K2WMo2ReO12 (P4/mmm) was studied in DFT (r2SCAN), where its density equals 6.01 g/cm³, its energy above competing phases equals 47 meV/atom, its cohesive energy equals 5.59 eV/atom and its states at Fermi level equals 0.13 per eV per atom.
Ca10Sc2N7 (calcium scandium nitride) (P-3m1, no. 164) was studied in DFT (r2SCAN), where its density equals 2.50 g/cm³, its energy above competing phases equals 66 meV/atom, its cohesive energy equals 4.39 eV/atom and its states at Fermi level equals 0.19 per eV per atom.
TiNBr (P4/nmm, no. 129) was studied in r²SCAN+rVV10, where its density equals 3.77 g/cm³, its energy above competing phases equals 57 meV/atom and its cohesive energy equals 5.31 eV/atom.
ScZr3N4 (scandium zirconium nitride) (Pm-3m, no. 221) was studied in DFT (r2SCAN), where its density equals 6.55 g/cm³, its energy above competing phases equals 5 meV/atom, its cohesive energy equals 7.06 eV/atom and its states at Fermi level equals 0.28 per eV per atom.
Gd2NpO6 (gadolinium neptunium oxide) (Immm, no. 71) was studied in r²SCAN+U, where its density equals 9.27 g/cm³ and its energy above competing phases equals 24 meV/atom.
Nb6RhAl (Pm-3) was studied in DFT (r2SCAN), where its density equals 8.30 g/cm³, its cohesive energy equals 6.22 eV/atom and its states at Fermi level equals 0.953 per eV per atom.
Within r²SCAN+rVV10, Ag3CuI4 (P-43m) is found to have a density of 5.72 g/cm³, an energy above competing phases of 28 meV/atom and a cohesive energy of 2.65 eV/atom.
Within r²SCAN+rVV10, the Ru-In-Ga compound RuInGa2 (P42nm, no. 102) is found to have a density of 7.70 g/cm³ and a cohesive energy of 4.14 eV/atom.
Within DFT (r2SCAN), K3Ge (potassium germanide) (P1, no. 1) is found to have a density of 1.35 g/cm³, an energy above competing phases of 44 meV/atom, a cohesive energy of 1.71 eV/atom and a states at Fermi level of 0.44 per eV per atom.
Within r²SCAN+U, LiCuO2 (lithium copper oxide) (R-3m, no. 166) is found to have a density of 4.98 g/cm³ and an energy above competing phases of 9 meV/atom.
AlSiCN (P3m1, no. 156) was studied in DFT (r2SCAN), where its density equals 3.25 g/cm³ and its cohesive energy equals 6.09 eV/atom.
2H delafossite CuCrO2 was studied in r²SCAN+U, where its density equals 5.60 g/cm³ and its energy above competing phases equals -59 meV/atom.